{"compound": "K2AuBi", "space_group": "F-43m", "method": "PBE", "min. optical phonon freq. at Γ (imag. as negative) [cm-1]": -31.21}
{"compound": "RuNi3Cu2Al4", "space_group": "P3m1", "method": "PET-OMat-S (machine-learned potential)", "min. optical phonon freq. at Γ (imag. as negative) [cm-1]": 74.70}
{"compound": "zinc-blende aluminum monophosphide", "space_group": "F-43m", "system": "under uniaxial strain of +3.6% in the [110] direction", "method": "GFN1-xTB (tight binding)", "min. optical phonon freq. at Γ (imag. as negative) [cm-1]": 344.2}
{"compound": "TaSi", "space_group": "P63/mmc", "system": "external pressure of 1.5 GPa", "method": "MACE-MPA-0 (machine-learned potential)", "min. optical phonon freq. at Γ (imag. as negative) [cm-1]": 30.83}
{"compound": "ordered Cd0.2Hg0.8S0.2Se0.8", "space_group": "Imm2", "method": "Stillinger-Weber (force field)", "min. optical phonon freq. at Γ (imag. as negative) [cm-1]": 42.17}
{"compound": "B2NP", "space_group": "P3m1", "system": "+2% (11-20) biaxial strain", "method": "LDA", "min. optical phonon freq. at Γ (imag. as negative) [cm-1]": 285.1}
{"compound": "AuZn3", "space_group": "Pm-3m", "method": "MACE-MPA-0 (machine-learned potential)", "min. optical phonon freq. at Γ (imag. as negative) [cm-1]": 56.00}
{"compound": "Th2N2Te", "space_group": "I4/mmm", "method": "PBEsol", "min. optical phonon freq. at Γ (imag. as negative) [cm-1]": 68.00, "⟨ε_∞⟩": 10.01, "orientationally averaged refractive index in the long-wavelength limit": 3.163}
{"compound": "L12 Au3Ni", "system": "external pressure of 2 GPa", "method": "PBEsol", "min. optical phonon freq. at Γ (imag. as negative) [cm-1]": 94.15}
{"compound": "ordered Ta0.5Nb0.5P", "space_group": "Imm2", "system": "+1.6% (001) biaxial strain", "method": "PBE", "min. optical phonon freq. at Γ (imag. as negative) [cm-1]": 143.6}
{"compound": "LaBi2TiO6", "space_group": "R3", "method": "PET-OMat-S (machine-learned potential)", "min. optical phonon freq. at Γ (imag. as negative) [cm-1]": 66.28}
{"compound": "Al2Ru", "space_group": "P-3m1", "system": "in the Al2Cu lattice", "method": "PBEsol", "min. optical phonon freq. at Γ (imag. as negative) [cm-1]": 179.9}
{"compound": "SnAl2HfO6", "space_group": "P4/mmm", "method": "PBE", "min. optical phonon freq. at Γ (imag. as negative) [cm-1]": -221.4, "⟨ε_∞⟩": 6.788, "orientationally averaged refractive index in the long-wavelength limit": 2.605, "birefringence n_∥ − n_⊥ relative to the optic axis": -0.177}
{"compound": "LaTiY2O6", "space_group": "P3m1", "method": "SevenNet-l3i5 (machine-learned potential)", "min. optical phonon freq. at Γ (imag. as negative) [cm-1]": 52.87}
{"compound": "In2O3", "space_group": "R3m", "method": "PBEsol", "min. optical phonon freq. at Γ (imag. as negative) [cm-1]": 90.59}
{"compound": "elemental barium", "space_group": "P63/mmc", "method": "PBE", "min. optical phonon freq. at Γ (imag. as negative) [cm-1]": 22.20}